Pd7PbP2 (I4/mmm) (-2.4% biaxial strain in the (001) plane) was studied in WC (remark: doubtful), where its density of states within about 0.2 eV of the Fermi energy equals 0.410 states/eV per atom.
Within HSE06 hybrid DFT, cubic titanium phosphide (Fm-3m) (on the lattice of ScP) is found to have a density of states within about 0.2 eV of the Fermi energy of 0.656 states/eV per atom and an average electron speed at the Fermi level of 5.974 10⁵ m/s.
orthorhombic Au2GaSn2 (Cmc21) was studied in r2SCAN meta-GGA, where its density of states within about 0.2 eV of the Fermi energy equals 0.246 states/eV per atom, its shear modulus (VRH average) equals 22.51 GPa, its Young's modulus (Voigt–Reuss–Hill average) equals 61.10 GPa, its VRH Poisson's ratio equals 0.357, its isotropic aggregate VP equals 3.238 km s⁻¹ and its isotropic aggregate VS equals 1.526 km s⁻¹.
SrAu2Ga2 (P4/nmm) was studied in r2SCAN meta-GGA, where its density of states within about 0.2 eV of the Fermi energy equals 0.404 states/eV per atom.
tetragonal Al2PAs (P4/mmm) was studied in r2SCAN meta-GGA, where its density of states within about 0.2 eV of the Fermi energy equals 0.309 states/eV per atom and its average electron speed at the Fermi level equals 5.667 10⁵ m/s.
Within SCAN, trigonal Pt2Si3 (P-3m1) is found to have a density of states within about 0.2 eV of the Fermi energy of 0.412 states/eV per atom.
Within MGGAC, trigonal Co2AlSn2 (P-3m1) is found to have a density of states within about 0.2 eV of the Fermi energy of 0.330 states/eV per atom.
trigonal CoAg4Cu5 (P3m1) was studied in r2SCAN meta-GGA, where its density of states within about 0.2 eV of the Fermi energy equals 0.375 states/eV per atom, its spin polarisation near the Fermi level equals -24.10 % and its largest local spin magnetic moment μ_spin equals 2.022 Bohr magnetons.
tetragonal CuAl8 (I4/mmm) (+2% biaxial strain in the (001) plane, other dimensions held) was studied in DFT (PBEsol), where its density of states within about 0.2 eV of the Fermi energy equals 0.347 states/eV per atom and its average in-plane stress (tensile positive) equals 4.051 GPa.
Within HSE06 hybrid DFT, trigonal AuIn2SnBi (P3m1) (+3% biaxial strain in the (0001) plane) is found to have a density of states within about 0.2 eV of the Fermi energy of 0.362 states/eV per atom.
Within DFT (PBEsol), tetragonal CoPt2Cu (P4/mmm) is found to have a density of states within about 0.2 eV of the Fermi energy of 0.743 states/eV per atom, an average electron speed at the Fermi level of 4.268 10⁵ m/s, a spin polarisation near the Fermi level of -41.84 %, a shear modulus (VRH average) of 102.8 GPa, a Young's modulus (Voigt–Reuss–Hill average) of 269.8 GPa and a C11 of 425.8 GPa.
cubic Ta3Os (Pm-3n) (-0.75% uniaxial strain along [110]) was studied in HSE06 hybrid DFT, where its density of states within about 0.2 eV of the Fermi energy equals 0.450 states/eV per atom.
Within r2SCAN+rVV10, tetragonal Sr2ZrPt3Sb4 (P-4m2) (+2.4% biaxial strain in the (001) plane) is found to have a density of states within about 0.2 eV of the Fermi energy of 0.406 states/eV per atom.
Co2AuSn4 (R-3m) (at 2.5 GPa) was studied in LAK, where its density of states within about 0.2 eV of the Fermi energy equals 0.453 states/eV per atom.
tetragonal LaCo2Ga2 (P4/nmm) was studied in MS-B86bl, where its density of states within about 0.2 eV of the Fermi energy equals 0.630 states/eV per atom.
Within DFT-LDA, trigonal TiZrTaSe6 (P3m1) is found to have a density of states within about 0.2 eV of the Fermi energy of 0.412 states/eV per atom.
rhombohedral PdCu2Zn2 (R-3m) was studied in optB88-vdW, where its density of states within about 0.2 eV of the Fermi energy equals 0.256 states/eV per atom.
Within WC, YTiF6 (Fm-3m) (+1% biaxial strain in the (110) plane, other dimensions held) is found to have a density of states within about 0.2 eV of the Fermi energy of 0.857 states/eV per atom, a spin polarisation near the Fermi level of 100 % and a largest local spin magnetic moment μ_spin of 0.888 Bohr magnetons.
Within optB88-vdW, monoclinic SrCaN4 (C2) (at 2 GPa) is found to have a density of states within about 0.2 eV of the Fermi energy of 0.440 states/eV per atom.
Within DFT (PBEsol), tetragonal strontium copper oxychloride (I4/mmm) is found to have a density of states within about 0.2 eV of the Fermi energy of 0.122 states/eV per atom.
orthorhombic Cr4RuIr4 (Imm2) was studied in HSE06 hybrid DFT (remark: doubtful: the cells may differ in a second way, such as a distortion that only some of them made, so their differences needn't come from the stated change), where its density of states within about 0.2 eV of the Fermi energy equals 0.645 states/eV per atom.
Within SOGGA11, Zr2Ti2C3 (C2/m) is found to have a density of states within about 0.2 eV of the Fermi energy of 0.440 states/eV per atom.
YCuAlGa (Cmc21) was studied in AM05, where its density of states within about 0.2 eV of the Fermi energy equals 0.424 states/eV per atom.
1T-titanium diselenide (-0.75% uniaxial strain along [11-20]) was studied in r2SCAN+D3(BJ), where its density of states within about 0.2 eV of the Fermi energy equals 0.226 states/eV per atom, its average electron speed at the Fermi level equals 3.337 10⁵ m/s, its E_strained − E_unstrained equals 0.525 meV atom⁻¹ and its axial stress under uniaxial loading (tensile positive) equals -0.872 GPa.
cubic plutonium monosilicide (Pm-3m) was studied in DFT (PBEsol), where its density of states within about 0.2 eV of the Fermi energy equals 2.664 states/eV per atom, its average electron speed at the Fermi level equals 1.612 10⁵ m/s, its spin polarisation near the Fermi level equals 82.44 %, its largest local spin magnetic moment μ_spin equals 4.765 Bohr magnetons and its energy per atom referenced to the Pnma structure equals 124.0 meV atom⁻¹.
Sc4SnAsTe2 (P2/m) was studied in HSE06 hybrid DFT, where its density of states within about 0.2 eV of the Fermi energy equals 0.297 states/eV per atom, its shear modulus (VRH average) equals 44.64 GPa, its Young's modulus (Voigt–Reuss–Hill average) equals 110.9 GPa, its VRH Poisson's ratio equals 0.242, its isotropic aggregate VP equals 4.923 km s⁻¹ and its isotropic aggregate VS equals 2.873 km s⁻¹.
CaF2-type nickel disilicide was studied in DFT (PBEsol), where its density of states within about 0.2 eV of the Fermi energy equals 0.299 states/eV per atom, its average electron speed at the Fermi level equals 6.641 10⁵ m/s, its shear modulus (VRH average) equals 52.17 GPa, its Young's modulus (Voigt–Reuss–Hill average) equals 141.0 GPa, its C11 equals 198.0 GPa and its C12 equals 138.1 GPa.
Within DFT (PBEsol), BaCuZn2 (Cmcm) (+0.75% uniaxial strain along [100]) is found to have a density of states within about 0.2 eV of the Fermi energy of 0.507 states/eV per atom, an E_strained − E_unstrained of 0.265 meV atom⁻¹ and an axial stress under uniaxial loading (tensile positive) of 0.411 GPa.
Within r2SCAN+SOC, LaIrPd (Imma) (+4.5% biaxial strain in the (001) plane) is found to have a density of states within about 0.2 eV of the Fermi energy of 0.575 states/eV per atom.
tetragonal Mn2FeCoC4 (I-4) (-3.6% uniaxial strain along [001]) was studied in optB86b-vdW, where its density of states within about 0.2 eV of the Fermi energy equals 0.465 states/eV per atom, its spin polarisation near the Fermi level equals -86.63 % and its largest local spin magnetic moment μ_spin equals 0.684 Bohr magnetons.
Within DFT-LDA, rhombohedral CrZnO2 (R-3m) (on the lattice of MoZnO2) is found to have a density of states within about 0.2 eV of the Fermi energy of 0.578 states/eV per atom, an average electron speed at the Fermi level of 2.352 10⁵ m/s, a spin polarisation near the Fermi level of 80.32 % and a largest local spin magnetic moment μ_spin of 2.267 Bohr magnetons.
Within MS2, Nb2NiPt (P2/m) (+1.5% biaxial strain in the (001) plane) is found to have a density of states within about 0.2 eV of the Fermi energy of 0.965 states/eV per atom.